DFT (r2SCAN) run on intermetallic CaY2Ru (#123) finished: Y 4d electron count per atom (filled states) = 2.0, EF-referenced center of mass of the occupied Y 4d partial DOS = -1.65 eV, Ru 4d electron count per atom (filled states) = 7.5, EF-referenced center of mass of the occupied Ru 4d partial DOS = -1.96 eV
r2SCAN+rVV10 run on Ge(BF4)2 (C2) finished: Ge 4s electron count per atom (filled states) = 1.8, DOS-weighted average of E − E_VBM over occupied Ge 4s states = -3.18 eV, Ge 4p electron count per atom (filled states) = 0.8, DOS-weighted average of E − E_VBM over occupied Ge 4p states = -3.75 eV, B 2p electron count per atom (filled states) = 0.8, DOS-weighted average of E − E_VBM over occupied B 2p states = -5.36 eV
DFT (r2SCAN) run on intermetallic ScAgZnSn (#47) finished: Sc 3d electron count per atom (filled states) = 2.1, EF-referenced center of mass of the occupied Sc 3d partial DOS = -1.73 eV, Ag 4d electron count per atom (filled states) = 9.8, EF-referenced center of mass of the occupied Ag 4d partial DOS = -5.11 eV, Zn 3d electron count per atom (filled states) = 10, EF-referenced center of mass of the occupied Zn 3d partial DOS = -7.40 eV
DFT (r2SCAN) run on Nd2Ta2O7Cl2 (#12) finished: Cl 3p electron count per atom (filled states) = 5.4, DOS-weighted average of E − E_VBM over occupied Cl 3p states = -1.43 eV
DFT (r2SCAN) run on TeO2 (#2) finished: Te 5s electron count per atom (filled states) = 1.5, DOS-weighted average of E − E_VBM over occupied Te 5s states = -8.44 eV, Te 5p electron count per atom (filled states) = 1.9, DOS-weighted average of E − E_VBM over occupied Te 5p states = -4.54 eV, O 2p electron count per atom (filled states) = 5.0, DOS-weighted average of E − E_VBM over occupied O 2p states = -3.06 eV
DFT (r2SCAN) run on Hf2Au6In (C2/m) finished: In 5p electron count per atom (filled states) = 2.6, EF-referenced center of mass of the occupied In 5p partial DOS = -4.33 eV
DFT (r2SCAN) run on intermetallic NbVPd4 (#47) finished: Nb 4d electron count per atom (filled states) = 4.1, EF-referenced center of mass of the occupied Nb 4d partial DOS = -2.63 eV, V 3d electron count per atom (filled states) = 3.7, EF-referenced center of mass of the occupied V 3d partial DOS = -1.65 eV, Pd 4d electron count per atom (filled states) = 9.2, EF-referenced center of mass of the occupied Pd 4d partial DOS = -3.37 eV
DFT (r2SCAN) run on lithium zirconium fluoride Li4ZrF8 (#62) finished: Zr 4d electron count per atom (filled states) = 1.5, DOS-weighted average of E − E_VBM over occupied Zr 4d states = -2.83 eV, F 2p electron count per atom (filled states) = 5.7, DOS-weighted average of E − E_VBM over occupied F 2p states = -1.54 eV
DFT (r2SCAN) run on intermetallic Zr2TiAl (#225) finished: Zr 4d electron count per atom (filled states) = 3.1, EF-referenced center of mass of the occupied Zr 4d partial DOS = -1.49 eV, Ti 3d electron count per atom (filled states) = 2.8, EF-referenced center of mass of the occupied Ti 3d partial DOS = -1.05 eV, Al 3p electron count per atom (filled states) = 2.5, EF-referenced center of mass of the occupied Al 3p partial DOS = -2.16 eV
DFT (r2SCAN) run on intermetallic Co4Zn5 (#139) finished: Co 3d electron count per atom (filled states) = 7.9, EF-referenced center of mass of the occupied Co 3d partial DOS = -2.47 eV, Zn 3d electron count per atom (filled states) = 10, EF-referenced center of mass of the occupied Zn 3d partial DOS = -7.84 eV
r2SCAN+U run on plutonium vanadium oxide PuVO5 (#15) finished: O 2p electron count per atom (filled states) = 4.6, DOS-weighted average of E − E_VBM over occupied O 2p states = -2.53 eV
DFT (r2SCAN) run on calcium rhodium gallium germanide Ca2Rh4Ga3Ge (#115) finished: Rh 4d electron count per atom (filled states) = 8.5, EF-referenced center of mass of the occupied Rh 4d partial DOS = -2.47 eV, Ga 4s electron count per atom (filled states) = 1.3, EF-referenced center of mass of the occupied Ga 4s partial DOS = -6.85 eV, Ga 4p electron count per atom (filled states) = 2.2, EF-referenced center of mass of the occupied Ga 4p partial DOS = -3.00 eV
DFT (r2SCAN) run on double perovskite La2ZnRhO6 finished: Rh 4d electron count per atom (filled states) = 7.0, DOS-weighted average of E − E_VBM over occupied Rh 4d states = -3.24 eV, O 2p electron count per atom (filled states) = 4.9, DOS-weighted average of E − E_VBM over occupied O 2p states = -3.14 eV
DFT (r2SCAN) run on silver bismuth oxide Ag2BiO3 (#34) finished: O 2p electron count per atom (filled states) = 5.0, DOS-weighted average of E − E_VBM over occupied O 2p states = -3.40 eV
DFT (r2SCAN) run on intermetallic Y2Ir4ZnSn3 (#115) finished: Sn 5s electron count per atom (filled states) = 1.3, EF-referenced center of mass of the occupied Sn 5s partial DOS = -8.44 eV, Sn 5p electron count per atom (filled states) = 2.9, EF-referenced center of mass of the occupied Sn 5p partial DOS = -3.80 eV
DFT (r2SCAN) run on CsUO3Cl (#11) finished: O 2p electron count per atom (filled states) = 4.4, DOS-weighted average of E − E_VBM over occupied O 2p states = -2.54 eV, Cl 3p electron count per atom (filled states) = 5.5, DOS-weighted average of E − E_VBM over occupied Cl 3p states = -1.68 eV
DFT (r2SCAN) run on BaCaSn2O6 (Pmn21) finished: O 2p electron count per atom (filled states) = 5.2, DOS-weighted average of E − E_VBM over occupied O 2p states = -1.62 eV
r2SCAN+rVV10 run on C7H10N2O2 (#2) finished: C 2p electron count per atom (filled states) = 2.7, DOS-weighted average of E − E_VBM over occupied C 2p states = -5.35 eV, H 1s electron count per atom (filled states) = 0.6, DOS-weighted average of E − E_VBM over occupied H 1s states = -5.33 eV, O 2p electron count per atom (filled states) = 4.4, DOS-weighted average of E − E_VBM over occupied O 2p states = -3.93 eV
DFT (r2SCAN) run on Ti2RuZn (P4/mmm) finished: Ti 3d electron count per atom (filled states) = 3.0, EF-referenced center of mass of the occupied Ti 3d partial DOS = -1.98 eV, Ru 4d electron count per atom (filled states) = 7.4, EF-referenced center of mass of the occupied Ru 4d partial DOS = -2.84 eV, Zn 3d electron count per atom (filled states) = 9.9, EF-referenced center of mass of the occupied Zn 3d partial DOS = -7.43 eV
DFT (r2SCAN) run on La4GeSb (#11) finished: Ge 4p electron count per atom (filled states) = 3.0, EF-referenced center of mass of the occupied Ge 4p partial DOS = -1.55 eV, Sb 5s electron count per atom (filled states) = 1.5, EF-referenced center of mass of the occupied Sb 5s partial DOS = -9.21 eV, Sb 5p electron count per atom (filled states) = 3.7, EF-referenced center of mass of the occupied Sb 5p partial DOS = -2.49 eV
DFT (r2SCAN) run on ruthenium niobium oxide RuNbO4 (#109) finished: Ru 4d electron count per atom (filled states) = 6.2, EF-referenced center of mass of the occupied Ru 4d partial DOS = -2.98 eV, Nb 4d electron count per atom (filled states) = 2.6, EF-referenced center of mass of the occupied Nb 4d partial DOS = -5.41 eV, O 2p electron count per atom (filled states) = 4.8, EF-referenced center of mass of the occupied O 2p partial DOS = -4.83 eV
DFT (r2SCAN) run on La2Rh2AsPO2 (P4mm) finished: O 2p electron count per atom (filled states) = 4.7, EF-referenced center of mass of the occupied O 2p partial DOS = -4.32 eV
r2SCAN+rVV10 run on potassium indium tin bromide KIn2Sn2Br7 (#44) finished: K 3p electron count per atom (filled states) = 6.0, DOS-weighted average of E − E_VBM over occupied K 3p states = -13.99 eV, In 5s electron count per atom (filled states) = 1.8, DOS-weighted average of E − E_VBM over occupied In 5s states = -3.14 eV, In 5p electron count per atom (filled states) = 0.9, Sn 5s electron count per atom (filled states) = 1.8
DFT (r2SCAN) run on KNa4CuO2S (P4/mmm) finished: S 3p electron count per atom (filled states) = 5.4, DOS-weighted average of E − E_VBM over occupied S 3p states = -1.30 eV